Compound & Symmetry & Case & Functional & (0/1−) defect level above the top of the valence band [eV] & (0/1−) defect level below the bottom of the conduction band [eV] \\
\hline
SrLaSbTe & R3m, no. 160 & N atom occupying a Te lattice site (N_Te) & HSE06 hybrid DFT & 0.03 & 0.89 \\